{"compound": "Hg₂P₂O₇·2H₂O", "space_group": "P-1, no. 2", "system": "small electron polaron", "method": "r2SCAN", "trapping energy [eV]": 0.32, "level below conduction band [eV]": 1.67, "distortion energy [eV]": 1.35, "hopping barrier [eV]": 0.32}
{"compound": "SrV(PO₄)₂", "space_group": "C2/m, no. 12", "system": "(001) slab, a half layer of Sr termination above O", "method": "r2SCAN+U", "outer atoms move out from slab middle (Sr) [Å]": -0.40}
{"compound": "diamond-cubic Ge", "system": "complex formed by a F interstitial and substitutional In (Fᵢ–In_Ge)", "method": "r2SCAN", "transition level above valence band (0/-2) [eV]": 0.35}
{"compound": "strontianite (SrCO3)", "space_group": "Pnma", "system": "Sr vacancy, in the growth that favours it most", "method": "r2SCAN with HSE06 band edges", "remark": "further charges may be stable", "formation energy with Fermi level at valence band top (charge -1) [eV]": 4.38, "formation energy with Fermi level at valence band top (charge -2) [eV]": 6.74}
{"compound": "Cr₀.₀₆₂Mg₀.₉₃₈S", "space_group": "Fm-3m, no. 225", "system": "disordered solid solution", "method": "r2SCAN", "mean sizes of spin moments in atomic spheres (Cr) [μB]": 3.46}
{"compound": "4H-SiC", "system": "complex formed by an O interstitial and a Sc dopant on a Si site (Oᵢ–Sc_Si)", "method": "HSE06", "transition level above valence band (+1/0) [eV]": 0.26, "transition level below conduction band (+1/0) [eV]": 2.88, "transition level above valence band (0/-1) [eV]": 1.15, "transition level below conduction band (0/-1) [eV]": 1.99, "transition level above valence band (-1/-3) [eV]": 2.88, "transition level below conduction band (-1/-3) [eV]": 0.26}
{"compound": "MgO", "space_group": "Fm-3m, no. 225", "system": "complex formed by a H interstitial and a F dopant on an O site (Hᵢ–F_O)", "method": "HSE06", "remark": "shallow levels aren't counted", "highest stable charge [e]": 2, "lowest stable charge [e]": 0}
{"compound": "Ca₂Al₂Hf₂O₉", "space_group": "Pbcn, no. 60", "system": "Mg dopant on an Al site (MgAl)", "method": "r2SCAN with HSE06 band edges", "unpaired electrons (charge +2)": 1, "unpaired electrons (charge 0)": 1, "unpaired electrons (charge -1)": 0.00}
{"compound": "KNd(SO4)2·H2O", "space_group": "P21/c", "system": "O vacancy, site 4e at 0.3 0.54 0.53, in the growth that favours it most", "method": "r2SCAN with HSE06 band edges", "formation energy with Fermi level at valence band top (charge 0) [eV]": 1.76, "formation energy with Fermi level at valence band top (charge -2) [eV]": 12.80}
{"compound": "TiAs₂O₇", "space_group": "C2/c, no. 15", "system": "Al dopant on a Ti site (AlTi)", "method": "r2SCAN with HSE06 band edges", "remark": "further charges may be stable", "emission width at 300 K (electron capture at charge 0) [eV]": 0.74}
{"compound": "Cu2ZnGeTe3S", "space_group": "Cm", "system": "Sb on Ge's site, in the growth that favours it most", "method": "r2SCAN+rVV10 with HSE06 band edges", "remark": "further charges may be stable", "formation energy with Fermi level in mid gap [eV]": 1.03}
{"compound": "CaSnO3", "space_group": "Pnma", "system": "Li on Ca's site", "method": "r2SCAN with HSE06 band edges", "emission width at 300 K (electron capture at charge 0) [eV]": 0.64}